We ran DD-PBE0 on HSE06 geometries on Ti on the Si site next to a H interstitial in beta-silicon nitride (P63/m, hexagonal) (charge -2, spin 1/2, about Cs symmetry, nucleus: Si with 4 N at 1.63 to 1.76 Å, 3.02 Å from the atom with the most spin, mean of 2 alike) and found that its integrated spin magnetization in the atom's Voronoi volume is 0.008 electrons.
When tetrakis(ethylmethylamido)hafnium adsorbed on model native oxide of W: a-WO3, 4.1 OH nm⁻² (A = 1.46 nm², P = 10 Pa) is calculated with transition-state theory on r²SCAN+rVV10 (remark: not checked against measurements; one patch of a glass that a learned potential made), the log10 of the equilibrium site occupancy (fraction of sites) by the intact molecule at 250 °C, neglecting reactions is -1.1.
When NiPdP (P-62m) (r2SCAN structure) is calculated with LAK, the Fermi velocity averaged over the Fermi surface is 4.01 ×10⁵ m/s.
When the gas-phase reaction SiHCl3 → SiCl2 + HCl is calculated with ωB97M(2)//PBE0-D3(BJ) (remark: not checked against measurements), the ΔH^‡(298 K), single step is 296.3 kJ mol⁻¹.
When C on Si's site next to interstitial H in 3C-SiC (F-43m) (in its lowest form at each charge) is calculated with DD-r²SCAN (remark: not checked against measurements), the relaxation volume ΔV_rel of the +1 charge state, Fermi energy at the valence band edge is -3.6 Å³, the relaxation volume (charge state +1, electron reservoir at the CBM) is -3.9 Å³, the gradient of formation energy against tensile biaxial strain, (001) plane, charge +1, p-type limit (E_F at VBM) is 72 meV/%, the lowest slope of formation energy vs. tensile strain among defect orientations, uniaxial stress along [110], charge +1, Fermi level at the valence band maximum is -42 meV/% and the upper limit over orientations of the formation energy vs. tensile strain slope, uniaxial stress along [110], charge +1, Fermi energy at the valence band edge is 117 meV/%.
We ran PW6B95-D3(BJ)//ωB97X-D3(BJ) on the gas-phase oxidative addition of Si2H6 to Ir(CH2CHCH2)(CO)3 to form Ir(CH2CHCH2)(SiH3)2(CO)3 (remark: the same calculation in ωB97M-V missed its lab check on activation energies; part of the path wasn't followed, so the barrier may be higher) and found that its enthalpic barrier at 298 K from infinitely separated reactants along the singlet reaction path is 55.0 kJ mol⁻¹.
We ran r2SCAN on the polar Pca2₁ phase of ZrO2 with 3.12 cat.% Ti (zero external stress, one special quasi-random Zr31TiO64 cell, domain-wall-free switching with interchange of the spacer and polar layers) (remark: not checked against measurements) and found that its E_reversed − E_initial (dopants fixed in place) is 0.0 meV per formula unit and its P_s along c (ΔP/2) is 50.5 μC/cm2.
When the reaction WOF4* + AlH3* → AlH3F* + WOF3* on W(110) is calculated with harmonic transition-state theory on rev-vdW-DF2 (remark: this method missed its lab check on barriers), the common logarithm of the rate constant of the forward reaction in s⁻¹ per site, at 200 °C and unit coverages is 7.9, the common logarithm of the rate constant of the forward reaction in s⁻¹ per site, at 300 °C and unit coverages is 8.6, the common logarithm of the rate constant of the forward reaction in s⁻¹ per site, at 400 °C and unit coverages is 9.1 and the log10 of the reverse rate constant in s⁻¹ at 300 °C, per site at unit coverages is -6.1.
When NbO(OH)3(H2O)2 + C2H4O2 = NbO(C2H3O2)(OH)2(H2O) + 2 H2O (aqueous) (ligand, in any protonation state: acetate) is calculated with ωB97M-V/SMD//B3LYP-D4 with 12 explicit outer waters plus a DLPNO-CCSD(T) correction found without them (remark: not checked against measurements, and ωB97M-V/SMD's mean absolute error on binding constants is 1.8 log units), the decimal logarithm of the equilibrium constant K at 25 °C is 0.9.
When the Ir vacancy in orthorhombic IrSi (iridium monosilicide) (Pnma, orthorhombic) is calculated with RPBE (remark: the same calculation in r2SCAN missed its lab check on diffusion in compounds; the perfect crystal would probably distort at 0 K; the crystal distorts easily, so it may depend on the cell; may not be converged with the cell's size), the effective energy of formation of the defect at 300 °C, stoichiometric crystal is 1.75 eV.
We ran r²SCAN + Kubo-Greenwood on PBEsol geometries on randomly placed Al vacancies in Os2Al3 (I4/mmm) (6.0 per 100 lattice sites, or 10% of the Al sites, atoms at rest, averaged over directions) (remark: not checked against measurements; spin-orbit coupling, which is left out, would probably raise it) and found that its ρ_res is 119 uOhm cm and its residual electrical resistivity normalized by defect concentration is 20 μΩ cm per % of sites.
We ran B2GP-PLYP-D3(BJ)//ωB97X-D3(BJ) on gas-phase formation of the bare As⁺ ion via e⁻ + As(NH2) → As⁺ + NH2 + 2e⁻ (remark: not checked against measurements; a ground state's spin is unsure; an atom's spin-orbit lowering may be too small) and found that its 0 K thermochemical limit for the reaction is 12.26 eV.